At the HSE06 (partly with r²SCAN force constants) + T-matrix and Boltzmann transport level, B substituting for Hf (BHf) in monoclinic HfO2 [P21/c, No. 14] (orientationally averaged, 1×10²⁰ cm⁻³ defects in the -1 charge state, B displaced on relaxation into an interstitial–vacancy-like pair, without phonon–carrier scattering) (remark: the same calculation in r2SCAN missed its lab check on dopants that give free carriers; the host's anharmonic force constants fit less well than usual) shows a κL (300 K, defect mass perturbation only) of 12.2 W m⁻¹ K⁻¹.